The neutral point defect I_Ge in Cs2GeI4 (I4/mmm) (35-atom cell) was studied in r2SCAN (remark: doubtful: the moment doesn't fit the electron count, so bands are partly filled on this k-mesh), where its total spin moment per cell equals 1.5 Bohr magnetons and its largest atomic spin magnetic moment equals 0.560 Bohr magnetons. the HfTi2AlN(110) surface (Cmcm) (8.9 Å film) was studied in r2SCAN+SOC, where its electron work function equals 3.5 eV. Within MS-B86bl, the point defect As_Mn in L21 MnCo2Si (1 in 8) (remark: doubtful: it includes the strain energy of another functional's geometry) is found to have an energy of substitution of 1.4 eV. Within r2SCAN, zeta-Cu10Sn3 (P63/m) is found to have a N(E) within ~0.4 eV of EF of 0.214 states/eV per atom. The point defect Br_S in HfTaS2Se2 (C2/m) (1 in 12) was studied in rVV10, where its N(E) within ~0.4 eV of EF equals 0.335 states/eV per atom. The neutral point defect B_i in GdPd2O4 (I41/a) (28-atom cell) was studied in BEEF-vdW, where its N(E) within ~0.4 eV of EF equals 0.195 states/eV per atom, its spin polarization around the Fermi energy equals 1.79 %, its total spin moment per cell equals 27.98 Bohr magnetons and its largest atomic spin magnetic moment equals 6.751 Bohr magnetons. In substituting for Mg in MgSnPAs (I212121) (1 in 10) was studied in PBEsol, where its energy of substitution equals 1.3 eV. Within MS-B86bl, NbSn (Cmcm) is found to have a N(E) within ~0.4 eV of EF of 0.556 states/eV per atom. The neutral point defect V_Ti in O3-type NaTiS2 (28-atom cell) was studied in rev-vdW-DF2, where its N(E) within ~0.4 eV of EF equals 0.400 states/eV per atom. the BeHgZn2S4(11-20) surface (R3m) (5.6 Å film) was studied in HSE06, where its electron affinity (EA) equals 3.6 eV. AlB3N2P2 (Cm) was studied in HSE12, where its calculated min. direct gap equals 3.388 eV and its median of the optical transition energies equals 7.657 eV. Within r2SCAN, the neutral point defect V_Fe (next to 4 Fe and 4 Ti) in TiFe2Ir (F-43m) (32-atom cell, from the pure elements) (remark: doubtful: it includes the strain energy of another functional's geometry) is found to have a formation enthalpy of 1.1 eV. the La4SbSe2S(110) surface (Imma) (15.2 Å film) was studied in LDA, where its electron work function equals 3.1 eV. Within rev-vdW-DF2, the VMo2(001) surface (I4/mmm) (18.4 Å film) (remark: doubtful: it includes the strain energy of another functional's geometry) is found to have an E_surf of 3.8 J/m^2. PdAu5Cu4 (Cmmm) was studied in HSE06, where its calculated E_gap equals 0.0 eV. The neutral point defect In_P (site 4 of 4) in InAl5P4Sb2 (P3m1) (48-atom cell, from the pure elements) was studied in HSE06 (remark: doubtful: it includes the strain energy of another functional's geometry), where its formation enthalpy equals 3.5 eV.